DFT results

RPBE//rev-vdW-DF2 gives decomposition of Si₂Cl₆* to SiCl₂SiCl₃* + Cl* on Ni/Si-terminated NiSi(111) preloaded with 1.9 (EtCp)/nm² (slab cell with a surface area of 1.54 nm²) (remark: the barrier may be too low, as DFT didn't follow the whole path) an Ea,app (from the gas-phase reactant) of 1.18 eV.
optB88-vdW//rev-vdW-DF2 gives the reaction Rh(acac)(cod)* → Rh(CH3C(O)CHC(CH2)O)(cod)* + H* on Rh(211) precovered with 11.2 H per nm² (1.78 nm² cell, acac: acetylacetonate, cod: 1,5-cyclooctadiene) (remark: the same calculation in rev-vdW-DF2 missed its lab check on clean surfaces' barriers; any barrier to entering the layer is left out) an Ea,app (from the gas-phase reactant) of -1.64 eV.
RPBE//rev-vdW-DF2 gives CH₃OH* dissociation to CH₂OH* and H* on the Ru(0001) surface at a Cp precoverage of 1.3 nm⁻² (slab cell with a surface area of 1.59 nm²) (remark: any barrier to entering the layer is left out) an Ea,app (from the gas-phase reactant) of 0.95 eV.
RPBE//rev-vdW-DF2 predicts that the reaction IrCp(CO)2* → Ir(cyclo[CCHCHCHCH])(CO)2* + H* on Ir(111) precovered with 5.0 O per nm² (1.61 nm² cell) has an Ea,app (from the gas-phase reactant) of 0.12 eV and a TS energy shift, covered minus clean surface, gas-referenced of 0.80 eV.